Computed values

- Ca2AuP in Fm-3m, #225: DFT-r2SCAN incompressibility 59 GPa
- Fe2V2O7 in C2/m, #12: r²SCAN+U incompressibility 117 GPa
- SrMg3Ag2 in P6/mmm, #191: DFT-r2SCAN incompressibility 43 GPa
- CaCo12B6 in R-3m: DFT-r2SCAN incompressibility 206 GPa
- La2InSi2 in Pbam: DFT-r2SCAN incompressibility 64 GPa
- Sr2TmTaO6 in P21/c, #14: DFT-r2SCAN incompressibility 156 GPa
- La3ScS6 in R-3, #148: r²SCAN+rVV10 incompressibility 63 GPa
- Mn5O9F in P1, #1: r²SCAN+U+rVV10 incompressibility 75 GPa
- NH4CaCl3 in Pmc21, #26: DFT-r2SCAN incompressibility 28 GPa
- V3MoB4 in Pmm2, #25: DFT-r2SCAN incompressibility 298 GPa
- LaAgSe2 in P212121, #19: r²SCAN+rVV10 incompressibility 50 GPa
- TaNiS5 in Cmcm, #63: r²SCAN+rVV10 incompressibility 46 GPa
- barium zinc oxysulfide in Pca21, #29: DFT-r2SCAN incompressibility 45 GPa
- Ba2Mg16Ag in R3m, #160: DFT-r2SCAN incompressibility 33 GPa
- Sr2Au5Al5 in Amm2, #38: DFT-r2SCAN incompressibility 83 GPa
- Mg3SeS2 in Cc, #9: DFT-r2SCAN incompressibility 56 GPa
- Sc10Sb3Te3 in P-62m, #189: DFT-r2SCAN incompressibility 77 GPa
- CaVSbO6 in P-31c, #163: DFT-r2SCAN incompressibility 113 GPa
- YPdGa2 in Cmcm: DFT-r2SCAN incompressibility 107 GPa
- Co5MnS8 in F-43m, #216: DFT-r2SCAN incompressibility 106 GPa
- LiNi2Sn in Fm-3m, #225: DFT-r2SCAN incompressibility 124 GPa
- chalcopyrite copper gallium ditelluride: r²SCAN+rVV10 incompressibility 58 GPa [experiment: bulk modulus = 44 GPa (chalcopyrite)]
- TiIrSn in F-43m, #216: DFT-r2SCAN incompressibility 157 GPa
- chromium monosilicide in P4/nmm, #129: DFT-r2SCAN incompressibility 229 GPa
- Sc3RuZn2 in P4/mmm, #123: DFT-r2SCAN incompressibility 98 GPa
- Cs2CdSnTe4 in I-42m: r²SCAN+rVV10 incompressibility 19 GPa
- Y2ZrN3 in I4/mmm, #139: DFT-r2SCAN incompressibility 194 GPa
- orthorhombic Y2TiO5 in Pnma: DFT-r2SCAN incompressibility 148 GPa
- Mg3Cr2O8 in C2221, #20: r²SCAN+U incompressibility 120 GPa
- LaAuSn in F-43m, #216: DFT-r2SCAN incompressibility 75 GPa
- HfNi2Zn in Fm-3m, #225: DFT-r2SCAN incompressibility 170 GPa
- YbMoO4Cl in P-1, #2: DFT-r2SCAN incompressibility 66 GPa